Simulation summary

Crystal; Symmetry; Case; Method; Average outward displacement of the defect's nearest neighbors [Å]; Greatest distance moved by any host atom [Å]
ordered Cd₀.₁₂₅Zn₀.₈₇₅Te; P3m1, no. 156; neutral Te vacancy (site 8 of 8), cell size N_atoms = 48; HSE06; -0.058; 1.267